Q: What does r2SCAN+U give for Ba2NpO10P2 (space group C2/m)?
A: The net magnetic moment is 0.07 μB per atom.

Task: estimate the r2SCAN+U result for TlFeAs2O8 (space group I-4m2).
Answer: net magnetic moment 0.00 μB per atom